First-principles data

r2SCAN+rVV10 on r2SCAN geometries predicts that cleavage through a sheet of Cr on Mo sites in the (100) plane of Mo in Im-3m (2.52 Cr per nm² or 1 per 4 primitive cells of the plane, neutral cell, cut between atomic planes 1.58 Å apart) (remark: not checked against measurements; r2SCAN probably overstates the clean faces' magnetism) has a change in the rigid work of separation per Cr atom (from the pure crystal's) of -1.35 eV, a peak traction (in rigid separation, estimated at r2SCAN's peak opening) of 42.0 GPa and a relative change in the peak traction (from the pure crystal's, estimated at r2SCAN's peak opening) of -5.9 %.